Calculated properties

r2SCAN run on Tl2Sm [Cmmm, #65] finished: mass density = 11.22 g/cm³, energy relative to competing phases = 19 meV atom⁻¹, density of states at the Fermi energy = 0.52 per eV per atom
r²SCAN, against HSE06's band edges run on MgCa3O4 [Cmmm, #65], interstitial Se atom finished: donor ionisation energy (E_C − E_D) = 3.84 eV, acceptor energy level E_A measured from the top of the valence band = 4.18 eV, depth ΔE of the deepest defect level from the closer of E_c and E_v = 1.77 eV